Calculated properties

DFT-r2SCAN run on orthorhombic MnFeGe₂ [Cmmm] finished: net magnetic moment μ = 0.93 μB/atom
DFT-HSE06 run on rhombohedral Fe₆NO [R3̄] finished: net magnetic moment μ = 2.43 μB/atom
DFT-HSE06 run on orthorhombic SnVF₅ [Immm], collinear AFM, moments changing sign from one (001) plane to the next finished: net magnetic moment μ = 0.00 μB/atom
v2-sregTM run on trigonal Ta₂ReS₄Se₂ [P3m1] finished: net magnetic moment μ = 0.07 μB/atom